Relaxed structures from a DFT study of interstitial C at the coincidence interface of C54 TiSi2(001) with N-terminated TiN(111)

They can include metastable forms and reference structures, such as a clean host or a free molecule. Learned potentials proposed many of the starting structures, and made any amorphous part.

A periodic cell (CN76Si80Ti97), relaxed in r2SCAN with the first 59 atoms held:
254
Lattice="11.873 4.1324 0 2.3153 12.3972 0 0.3063 0.0938 21.0042" pbc="T T T"
Ti 1.578 0.713 17.341
Ti 7.681 5.336 17.333
Ti 9.275 7.725 17.336
Ti 6.421 7.929 17.324
Ti 3.5 8.15 17.324
Ti 5.175 10.5 17.3
Ti 6.746 12.921 17.267
Ti 6.043 2.951 17.36
Ti 3.167 3.127 17.389
Ti 10.599 5.1 17.385
Ti 4.798 5.538 17.368
Ti 1.856 5.755 17.435
Ti 12.162 7.48 17.368
Ti 10.864 10.109 17.398
Ti 7.993 10.312 17.367
Ti 2.295 10.737 17.427
Ti 12.488 12.507 17.434
Ti 9.603 12.75 17.401
Ti 11.27 15.127 17.386
N 4.554 2.164 18.408
N 10.671 6.753 18.432
N 7.794 7.007 18.414
N 2.052 7.411 18.446
N 1.678 2.338 18.463
N 6.182 4.607 18.523
N 6.521 9.55 18.486
N 5.36 12.186 18.52
N 9.073 4.479 18.644
N 9.327 9.389 18.632
N 3.772 9.729 18.599
N 10.901 11.841 18.568
N 8.017 12.063 18.587
N 9.78 14.42 18.577
N 14.333 16.489 18.624
N 12.162 9.112 18.674
N 12.675 14.261 18.685
N 3.288 4.793 19.037
N 4.884 7.175 19.005
Ti 4.228 11.303 19.947
Si 6.691 12.444 19.869
Si 4.202 8.616 19.964
Ti 9.151 11.1 19.983
Si 9.044 5.598 20.117
Ti 6.818 7.095 20.14
Ti 11.35 15.359 20.13
Si 1.913 1.937 20.195
Ti 4.386 2.995 20.168
Si 6.701 4.378 20.225
Si 4.327 5.831 20.167
Ti 11.506 7.205 20.189
Si 9.211 8.439 20.199
Si 6.61 9.917 20.213
Si 9.079 14.273 20.209
Si 11.72 4.642 20.271
Ti 1.909 7.104 20.342
Si 11.635 9.757 20.302
Si 11.436 12.152 20.262
Si 13.279 13.705 20.264
Si 2.072 4.324 20.4
Ti 2.79 9.049 1.193
Si 7.558 11.789 1.205
Ti 5.237 13.23 1.182
Ti 9.979 4.934 1.285
Ti 5.231 4.981 1.288
Si 5.191 7.709 1.291
Ti 7.591 9.054 1.253
Si 5.208 10.551 1.272
Si 2.755 11.757 1.275
Ti 9.932 13.18 1.265
Si 12.343 14.648 1.347
Si 0.548 2.248 1.413
Si 5.269 2.234 1.368
Si 7.556 3.533 1.359
Si 2.894 3.578 1.381
Si 2.931 6.328 1.355
Si 7.691 6.356 1.363
Si 9.949 7.652 1.385
Si 9.982 10.426 1.356
Ti 12.404 9.077 1.464
Si 12.274 11.754 1.521
Ti 0.49 0.776 3.45
Si 2.877 2.192 3.419
Si 5.299 6.385 3.429
Si 2.805 7.686 3.44
Ti 5.224 9.096 3.405
Si 2.883 10.445 3.415
Si 7.64 10.486 3.38
Si 5.156 11.823 3.382
Ti 7.593 13.175 3.4
Si 5.192 3.542 3.455
Si 9.924 3.556 3.483
Ti 7.606 4.932 3.498
Ti 2.85 4.951 3.477
Si 10.03 6.341 3.472
Si 12.35 7.636 3.541
Si 7.607 7.676 3.464
Ti 10.025 9.052 3.51
Si 9.958 11.777 3.498
Ti 12.337 13.223 3.537
Si 9.976 14.592 3.469
Si 12.424 10.482 3.599
Si 6.244 13.746 5.424
Si 4.215 4.533 5.493
Si 11.079 5.445 5.54
Si 6.464 8.439 5.542
Si 8.76 9.805 5.522
Ti 6.415 11.202 5.546
Si 4.062 12.518 5.537
Ti 6.406 2.888 5.618
Si 8.805 4.225 5.646
Si 6.401 5.615 5.639
Ti 4.103 7.097 5.599
Si 1.812 8.443 5.636
Si 11.298 8.45 5.634
Si 4.008 9.771 5.553
Si 8.741 12.581 5.629
Ti 13.502 15.21 5.587
Ti 1.685 2.822 5.673
Si 1.755 5.58 5.704
Ti 8.821 6.958 5.661
Si 11.062 13.844 5.678
Ti 11.196 11.06 5.78
Si 4.005 2.919 7.161
Si 10.806 6.891 7.501
Si 8.423 8.513 7.565
Si 6.37 9.807 7.59
Si 11.104 4.092 7.678
Ti 6.355 7.043 7.712
Ti 8.755 11.025 7.72
Ti 4.009 11.241 7.666
Si 13.036 11.383 7.715
Si 3.552 6.132 7.833
Si 4.314 8.601 7.849
Si 10.923 12.559 7.829
Si 8.598 13.818 7.804
Ti 11.026 15.23 7.835
Si 1.909 4.075 7.86
Si 6.419 4.371 7.877
Si 8.581 5.466 7.876
Si 13.403 14.003 7.891
Si 11.303 9.589 8.028
Si 1.137 1.514 8.107
Si 6.377 12.341 8.121
C 4.512 1.791 8.549
Si 8.119 7.061 9.547
Si 9.501 9.355 9.523
Si 3.271 9.772 9.562
Si 7.349 10.889 9.828
Ti 3.216 2.973 9.931
Ti 10.511 5.162 9.897
Ti 1.867 5.782 9.861
Ti 12.117 7.554 9.861
Si 5.765 8.203 9.86
Ti 6.024 2.884 10.02
Ti 4.926 5.523 9.965
Si 3.915 12.259 9.97
Ti 12.506 12.615 9.982
Ti 9.624 12.651 10.003
Si 11.291 15.176 10.275
N 6.53 9.561 10.806
N 12.024 4.194 11.033
N 3.329 4.826 11.002
N 1.703 2.475 11.149
N 10.715 6.757 11.1
N 4.99 7.232 11.119
N 1.974 7.437 11.094
N 12.326 9.153 11.136
N 11.006 11.823 11.145
N 8.084 11.911 11.124
N 4.565 2.24 11.239
N 9.12 4.306 11.198
N 6.198 4.572 11.158
N 7.841 6.986 11.241
N 9.423 9.372 11.242
N 5.145 12.213 11.209
N 12.53 14.228 11.204
N 9.804 14.405 11.153
N 3.591 9.796 11.265
Ti 3.068 1.489 12.336
Ti 1.868 4.136 12.343
Ti 12.14 5.852 12.336
Ti 9.257 6.032 12.324
Ti 3.351 6.523 12.265
Ti 10.847 8.408 12.31
Ti 12.328 10.822 12.309
Ti 7.518 3.692 12.406
Ti 4.649 3.931 12.405
Ti 6.336 6.226 12.381
Ti 7.927 8.653 12.367
Ti 4.981 8.87 12.399
Ti 2.096 9.048 12.365
Ti 9.55 11.041 12.382
Ti 6.574 11.303 12.354
Ti 8.204 13.645 12.354
Ti 12.827 15.813 12.444
Ti 3.712 11.464 12.451
Ti 11.08 13.438 12.479
N 1.562 0.764 13.643
N 6.051 2.937 13.627
N 3.169 3.16 13.637
N 10.6 5.109 13.608
N 7.71 5.32 13.626
N 4.781 5.563 13.612
N 1.907 5.78 13.611
N 12.198 7.514 13.605
N 9.304 7.71 13.597
N 6.408 7.928 13.592
N 3.505 8.135 13.606
N 10.899 10.09 13.634
N 8.004 10.316 13.588
N 5.13 10.526 13.614
N 12.495 12.48 13.646
N 9.605 12.712 13.648
N 6.731 12.933 13.616
N 2.249 10.722 13.668
N 11.271 15.117 13.669
Ti 7.769 6.978 14.841
Ti 4.915 7.19 14.837
Ti 8.138 11.962 14.834
Ti 5.236 12.189 14.841
Ti 4.558 2.23 14.853
Ti 1.669 2.442 14.877
Ti 11.924 4.16 14.916
Ti 9.074 4.381 14.873
Ti 6.18 4.594 14.92
Ti 3.302 4.832 14.9
Ti 10.669 6.762 14.866
Ti 2.027 7.399 14.915
Ti 12.284 9.166 14.876
Ti 9.399 9.388 14.856
Ti 6.51 9.581 14.853
Ti 3.628 9.819 14.869
Ti 11.016 11.77 14.933
Ti 12.65 14.157 14.913
Ti 9.77 14.386 14.894
N 3.057 1.491 16.081
N 7.574 3.65 16.123
N 4.665 3.883 16.128
N 1.796 4.103 16.135
N 12.066 5.824 16.114
N 9.185 6.047 16.117
N 6.271 6.255 16.114
N 3.401 6.471 16.148
N 10.786 8.456 16.108
N 7.891 8.651 16.08
N 5.019 8.844 16.077
N 9.498 11.055 16.147
N 6.64 11.248 16.053
N 3.764 11.459 16.129
N 8.257 13.669 16.084
N 2.132 9.074 16.153
N 12.394 10.827 16.165
N 11.129 13.448 16.159
N 12.768 15.82 16.154

A periodic cell (CN76Si80Ti97), relaxed in r2SCAN with the first 59 atoms held:
254
Lattice="11.873 4.1324 0 2.3153 12.3972 0 0.3063 0.0938 21.0042" pbc="T T T"
Ti 1.578 0.713 17.341
Ti 7.681 5.336 17.333
Ti 9.275 7.725 17.336
Ti 6.421 7.929 17.324
Ti 3.5 8.15 17.324
Ti 5.175 10.5 17.3
Ti 6.746 12.921 17.267
Ti 6.043 2.951 17.36
Ti 3.167 3.127 17.389
Ti 10.599 5.1 17.385
Ti 4.798 5.538 17.368
Ti 1.856 5.755 17.435
Ti 12.162 7.48 17.368
Ti 10.864 10.109 17.398
Ti 7.993 10.312 17.367
Ti 2.295 10.737 17.427
Ti 12.488 12.507 17.434
Ti 9.603 12.75 17.401
Ti 11.27 15.127 17.386
N 4.554 2.164 18.408
N 10.671 6.753 18.432
N 7.794 7.007 18.414
N 2.052 7.411 18.446
N 1.678 2.338 18.463
N 6.182 4.607 18.523
N 6.521 9.55 18.486
N 5.36 12.186 18.52
N 9.073 4.479 18.644
N 9.327 9.389 18.632
N 3.772 9.729 18.599
N 10.901 11.841 18.568
N 8.017 12.063 18.587
N 9.78 14.42 18.577
N 14.333 16.489 18.624
N 12.162 9.112 18.674
N 12.675 14.261 18.685
N 3.288 4.793 19.037
N 4.884 7.175 19.005
Ti 4.228 11.303 19.947
Si 6.691 12.444 19.869
Si 4.202 8.616 19.964
Ti 9.151 11.1 19.983
Si 9.044 5.598 20.117
Ti 6.818 7.095 20.14
Ti 11.35 15.359 20.13
Si 1.913 1.937 20.195
Ti 4.386 2.995 20.168
Si 6.701 4.378 20.225
Si 4.327 5.831 20.167
Ti 11.506 7.205 20.189
Si 9.211 8.439 20.199
Si 6.61 9.917 20.213
Si 9.079 14.273 20.209
Si 11.72 4.642 20.271
Ti 1.909 7.104 20.342
Si 11.635 9.757 20.302
Si 11.436 12.152 20.262
Si 13.279 13.705 20.264
Si 2.072 4.324 20.4
Ti 2.791 9.058 1.197
Si 7.55 11.809 1.216
Ti 5.232 13.235 1.187
Ti 9.976 4.937 1.281
Ti 5.225 4.981 1.299
Si 5.192 7.705 1.297
Ti 7.586 9.063 1.258
Si 5.211 10.571 1.279
Si 2.752 11.765 1.277
Ti 9.933 13.191 1.271
Si 12.342 14.661 1.345
Si 5.266 2.245 1.398
Si 0.548 2.252 1.413
Si 7.547 3.534 1.371
Si 2.887 3.588 1.394
Si 2.923 6.323 1.365
Si 7.681 6.34 1.354
Si 9.939 7.653 1.381
Si 9.978 10.431 1.351
Ti 12.393 9.086 1.456
Si 12.272 11.765 1.509
Si 2.86 2.197 3.417
Si 2.789 7.702 3.435
Si 7.619 7.661 3.426
Ti 5.207 9.102 3.397
Si 2.89 10.469 3.416
Si 7.605 10.501 3.393
Si 5.15 11.846 3.417
Ti 0.49 0.784 3.455
Si 5.16 3.556 3.503
Si 9.904 3.56 3.484
Ti 7.585 4.94 3.515
Ti 2.846 4.965 3.515
Si 10.021 6.34 3.468
Si 5.261 6.373 3.454
Si 12.314 7.661 3.524
Ti 9.994 9.062 3.503
Si 9.929 11.79 3.483
Ti 7.55 13.201 3.451
Ti 12.31 13.239 3.519
Si 9.947 14.605 3.498
Si 12.39 10.495 3.585
Si 3.983 1.595 5.513
Si 11.074 5.446 5.532
Si 6.458 8.343 5.455
Si 4.023 9.778 5.549
Si 8.739 9.796 5.526
Ti 1.608 2.862 5.64
Si 8.798 4.242 5.646
Si 1.609 5.528 5.637
Si 6.299 5.588 5.632
Ti 4.039 7.084 5.599
Si 1.815 8.537 5.595
Si 11.238 8.465 5.648
Ti 6.422 11.236 5.59
Si 4.034 12.573 5.591
Si 8.774 12.585 5.605
Ti 13.514 15.242 5.592
Ti 6.368 2.918 5.715
Si 3.992 4.297 5.727
Ti 8.817 6.978 5.652
Ti 11.136 11.084 5.742
Si 11.091 13.866 5.679
Si 11.009 6.866 7.482
Si 6.282 9.601 7.47
Si 8.44 8.524 7.565
Si 13.201 11.31 7.573
Si 11.235 4.144 7.706
Ti 6.365 7.06 7.716
Ti 8.755 11.069 7.679
Ti 4.09 11.199 7.69
Si 6.059 12.977 7.666
Si 4.658 2.981 7.844
Si 2.253 3.949 7.814
Si 3.694 6.03 7.824
Si 4.198 8.534 7.828
Si 11.032 12.535 7.816
Si 8.841 13.788 7.814
Ti 11.101 15.25 7.836
Si 6.593 4.463 7.912
Si 8.725 5.531 7.851
Si 13.451 14.043 7.868
Si 1.519 1.487 8.045
Si 11.321 9.649 8.047
C 6.471 11.275 8.266
Si 9.472 9.378 9.505
Si 8.159 7.054 9.555
Si 3.252 9.715 9.578
Ti 1.892 5.762 9.826
Ti 10.488 5.136 9.917
Ti 12.182 7.513 9.876
Si 5.793 8.17 9.868
Si 7.387 10.84 9.856
Ti 6.114 2.931 10.018
Ti 3.207 3.034 9.995
Ti 4.96 5.524 9.975
Si 3.858 12.23 9.989
Ti 12.552 12.605 9.951
Ti 9.661 12.664 9.984
Si 11.323 15.161 10.279
N 6.548 9.54 10.779
N 12.004 4.178 11.045
N 3.341 4.824 11.01
N 4.596 2.207 11.14
N 10.732 6.755 11.085
N 5 7.229 11.125
N 1.994 7.415 11.084
N 12.337 9.133 11.113
N 11.028 11.813 11.143
N 8.08 11.912 11.079
N 1.693 2.468 11.162
N 9.128 4.296 11.205
N 6.225 4.576 11.171
N 7.853 6.978 11.243
N 9.426 9.368 11.225
N 5.14 12.199 11.175
N 12.551 14.21 11.207
N 9.842 14.392 11.16
N 3.605 9.786 11.273
Ti 3.075 1.486 12.316
Ti 12.138 5.847 12.35
Ti 9.268 6.03 12.326
Ti 3.36 6.503 12.258
Ti 10.853 8.404 12.292
Ti 12.338 10.809 12.286
Ti 6.569 11.312 12.35
Ti 8.211 13.649 12.331
Ti 7.538 3.682 12.414
Ti 4.669 3.909 12.403
Ti 1.872 4.132 12.358
Ti 6.348 6.214 12.385
Ti 7.934 8.646 12.371
Ti 4.983 8.86 12.405
Ti 2.104 9.036 12.363
Ti 9.554 11.041 12.362
Ti 3.721 11.459 12.457
Ti 11.098 13.419 12.478
Ti 12.833 15.8 12.457
N 1.573 0.76 13.638
N 6.058 2.927 13.62
N 3.178 3.151 13.629
N 10.604 5.103 13.614
N 7.719 5.315 13.632
N 4.788 5.552 13.611
N 1.912 5.775 13.609
N 12.201 7.513 13.604
N 9.311 7.709 13.594
N 6.415 7.923 13.594
N 3.513 8.126 13.605
N 10.903 10.089 13.623
N 8.01 10.316 13.575
N 5.138 10.521 13.611
N 12.503 12.47 13.642
N 9.61 12.706 13.636
N 6.741 12.932 13.602
N 2.257 10.712 13.672
N 11.278 15.107 13.673
Ti 4.562 2.22 14.846
Ti 7.775 6.977 14.843
Ti 4.921 7.186 14.838
Ti 8.144 11.956 14.827
Ti 5.244 12.184 14.836
Ti 1.677 2.436 14.875
Ti 11.93 4.155 14.918
Ti 9.081 4.378 14.879
Ti 6.181 4.588 14.918
Ti 3.308 4.824 14.897
Ti 10.674 6.763 14.865
Ti 2.03 7.394 14.911
Ti 12.287 9.163 14.874
Ti 9.403 9.386 14.851
Ti 6.518 9.582 14.851
Ti 3.636 9.816 14.869
Ti 11.019 11.766 14.927
Ti 12.654 14.152 14.916
Ti 9.77 14.38 14.887
N 3.06 1.488 16.078
N 7.576 3.646 16.122
N 4.667 3.877 16.125
N 1.798 4.101 16.133
N 12.068 5.822 16.113
N 9.188 6.045 16.118
N 6.275 6.25 16.113
N 3.403 6.467 16.147
N 10.788 8.456 16.107
N 7.894 8.651 16.079
N 5.024 8.841 16.076
N 9.5 11.054 16.144
N 6.643 11.248 16.052
N 3.768 11.459 16.128
N 8.259 13.666 16.081
N 2.136 9.071 16.153
N 12.396 10.824 16.164
N 11.13 13.445 16.158
N 12.772 15.817 16.155

A periodic cell (CN76Si80Ti97), relaxed in r2SCAN with the first 59 atoms held:
254
Lattice="11.873 4.1324 0 2.3153 12.3972 0 0.3063 0.0938 21.0042" pbc="T T T"
Ti 1.578 0.713 17.341
Ti 7.681 5.336 17.333
Ti 9.275 7.725 17.336
Ti 6.421 7.929 17.324
Ti 3.5 8.15 17.324
Ti 5.175 10.5 17.3
Ti 6.746 12.921 17.267
Ti 6.043 2.951 17.36
Ti 3.167 3.127 17.389
Ti 10.599 5.1 17.385
Ti 4.798 5.538 17.368
Ti 1.856 5.755 17.435
Ti 12.162 7.48 17.368
Ti 10.864 10.109 17.398
Ti 7.993 10.312 17.367
Ti 2.295 10.737 17.427
Ti 12.488 12.507 17.434
Ti 9.603 12.75 17.401
Ti 11.27 15.127 17.386
N 4.554 2.164 18.408
N 10.671 6.753 18.432
N 7.794 7.007 18.414
N 2.052 7.411 18.446
N 1.678 2.338 18.463
N 6.182 4.607 18.523
N 6.521 9.55 18.486
N 5.36 12.186 18.52
N 9.073 4.479 18.644
N 9.327 9.389 18.632
N 3.772 9.729 18.599
N 10.901 11.841 18.568
N 8.017 12.063 18.587
N 9.78 14.42 18.577
N 14.333 16.489 18.624
N 12.162 9.112 18.674
N 12.675 14.261 18.685
N 3.288 4.793 19.037
N 4.884 7.175 19.005
Ti 4.228 11.303 19.947
Si 6.691 12.444 19.869
Si 4.202 8.616 19.964
Ti 9.151 11.1 19.983
Si 9.044 5.598 20.117
Ti 6.818 7.095 20.14
Ti 11.35 15.359 20.13
Si 1.913 1.937 20.195
Ti 4.386 2.995 20.168
Si 6.701 4.378 20.225
Si 4.327 5.831 20.167
Ti 11.506 7.205 20.189
Si 9.211 8.439 20.199
Si 6.61 9.917 20.213
Si 9.079 14.273 20.209
Si 11.72 4.642 20.271
Ti 1.909 7.104 20.342
Si 11.635 9.757 20.302
Si 11.436 12.152 20.262
Si 13.279 13.705 20.264
Si 2.072 4.324 20.4
Ti 2.789 9.045 1.197
Ti 7.584 9.04 1.246
Si 7.554 11.798 1.215
Ti 5.237 13.23 1.178
Ti 9.976 4.924 1.285
Ti 5.223 4.963 1.299
Si 5.189 7.687 1.296
Si 9.976 10.415 1.348
Si 5.204 10.553 1.266
Si 2.754 11.759 1.272
Ti 9.931 13.178 1.269
Si 12.339 14.647 1.346
Si 0.556 2.245 1.42
Si 5.269 2.229 1.399
Si 7.546 3.523 1.369
Si 2.879 3.56 1.399
Si 2.922 6.304 1.361
Si 7.685 6.334 1.36
Si 9.942 7.639 1.381
Ti 12.394 9.066 1.466
Si 12.276 11.742 1.519
Si 5.287 6.356 3.445
Si 2.805 7.676 3.433
Ti 5.225 9.086 3.386
Si 2.881 10.45 3.416
Si 7.649 10.465 3.354
Si 5.145 11.832 3.367
Ti 0.5 0.773 3.46
Si 2.899 2.183 3.465
Si 5.163 3.536 3.509
Si 9.911 3.538 3.483
Ti 2.858 4.938 3.508
Ti 7.599 4.924 3.507
Si 10.037 6.335 3.464
Si 7.618 7.649 3.453
Ti 10.025 9.04 3.507
Si 9.966 11.773 3.483
Ti 7.567 13.176 3.455
Ti 12.33 13.221 3.523
Si 9.955 14.588 3.495
Si 12.341 7.63 3.558
Si 12.414 10.466 3.595
Si 11.038 5.376 5.511
Si 6.457 8.386 5.504
Si 4.004 9.739 5.527
Si 8.757 9.766 5.516
Ti 6.422 11.155 5.468
Si 3.949 1.376 5.578
Si 8.793 4.215 5.647
Si 6.336 5.567 5.636
Ti 4.073 7.051 5.593
Si 1.811 8.464 5.608
Si 4.087 12.514 5.579
Si 8.808 12.527 5.598
Ti 13.5 15.195 5.606
Ti 1.641 2.84 5.73
Ti 6.364 2.848 5.687
Si 4.066 4.357 5.669
Si 1.704 5.546 5.683
Ti 8.828 6.945 5.664
Si 11.236 8.442 5.659
Si 11.084 13.845 5.68
Ti 11.174 11.081 5.751
Si 10.988 6.713 7.492
Si 6.347 9.751 7.515
Si 4.354 2.776 7.612
Si 8.414 8.509 7.582
Ti 4.017 11.143 7.641
Si 11.23 4.117 7.732
Ti 6.365 7.033 7.711
Ti 8.799 11.019 7.703
Si 13.118 11.379 7.665
C 0.995 2.698 7.837
Si 10.982 12.558 7.825
Si 8.749 13.756 7.815
Ti 11.079 15.244 7.835
Si 1.993 4.265 7.863
Si 6.49 4.403 7.875
Si 8.636 5.487 7.878
Si 3.687 6.19 7.873
Si 4.3 8.583 7.854
Si 6.434 12.132 7.873
Si 13.424 14.001 7.898
Si 11.312 9.675 8.004
Si 2.11 1.229 8.088
Si 9.536 9.327 9.513
Si 8.118 7.045 9.559
Si 3.276 9.758 9.587
Si 7.404 10.863 9.822
Ti 10.46 5.13 9.941
Ti 1.903 5.838 9.876
Ti 12.135 7.595 9.855
Si 5.764 8.209 9.857
Ti 6.075 2.932 9.985
Ti 3.176 3.084 9.964
Ti 4.964 5.55 9.99
Si 3.907 12.243 9.966
Ti 12.52 12.622 9.973
Ti 9.645 12.667 9.994
Si 11.303 15.165 10.275
N 6.548 9.565 10.775
N 12.017 4.204 11.017
N 3.339 4.861 11.021
N 4.568 2.225 11.099
N 1.672 2.491 11.101
N 10.716 6.762 11.092
N 5.001 7.245 11.128
N 1.984 7.458 11.112
N 12.324 9.167 11.112
N 8.087 11.915 11.097
N 9.816 14.409 11.147
N 9.112 4.304 11.202
N 6.215 4.582 11.166
N 9.418 9.378 11.23
N 11.013 11.828 11.153
N 5.147 12.19 11.203
N 12.537 14.229 11.215
N 7.843 6.987 11.251
N 3.595 9.796 11.287
Ti 3.068 1.505 12.296
Ti 12.144 5.867 12.322
Ti 9.258 6.04 12.338
Ti 3.357 6.523 12.278
Ti 10.841 8.41 12.301
Ti 12.333 10.829 12.31
Ti 6.566 11.318 12.339
Ti 8.189 13.666 12.313
Ti 7.527 3.693 12.406
Ti 4.656 3.921 12.392
Ti 1.865 4.149 12.351
Ti 6.338 6.225 12.391
Ti 7.931 8.655 12.367
Ti 4.983 8.872 12.409
Ti 2.094 9.057 12.377
Ti 9.547 11.048 12.372
Ti 3.712 11.476 12.448
Ti 11.083 13.436 12.482
Ti 12.824 15.815 12.459
N 1.566 0.772 13.63
N 6.048 2.934 13.614
N 3.17 3.159 13.618
N 10.602 5.113 13.612
N 7.712 5.319 13.634
N 4.782 5.559 13.612
N 1.906 5.786 13.613
N 12.197 7.521 13.599
N 9.306 7.719 13.598
N 6.41 7.931 13.596
N 3.509 8.141 13.614
N 10.898 10.097 13.629
N 8.004 10.322 13.579
N 5.132 10.533 13.612
N 12.492 12.485 13.65
N 9.599 12.717 13.635
N 6.732 12.941 13.592
N 2.254 10.727 13.674
N 11.27 15.119 13.672
Ti 4.553 2.227 14.84
Ti 7.772 6.983 14.84
Ti 4.916 7.193 14.843
Ti 8.14 11.964 14.828
Ti 5.239 12.195 14.831
Ti 1.672 2.442 14.87
Ti 11.925 4.164 14.917
Ti 9.073 4.381 14.883
Ti 6.175 4.593 14.916
Ti 3.304 4.828 14.891
Ti 10.672 6.767 14.864
Ti 2.025 7.403 14.917
Ti 12.284 9.168 14.876
Ti 9.4 9.39 14.855
Ti 6.515 9.587 14.855
Ti 3.631 9.825 14.873
Ti 11.015 11.774 14.934
Ti 12.649 14.162 14.915
Ti 9.763 14.387 14.885
N 3.057 1.492 16.076
N 7.572 3.649 16.123
N 4.663 3.88 16.125
N 1.796 4.103 16.131
N 12.067 5.826 16.113
N 9.186 6.049 16.117
N 6.272 6.252 16.113
N 3.4 6.469 16.147
N 10.787 8.458 16.108
N 7.892 8.653 16.08
N 5.021 8.845 16.076
N 9.497 11.057 16.145
N 6.64 11.253 16.051
N 3.767 11.463 16.128
N 8.254 13.671 16.079
N 2.132 9.075 16.154
N 12.393 10.828 16.165
N 11.126 13.451 16.158
N 12.77 15.822 16.156
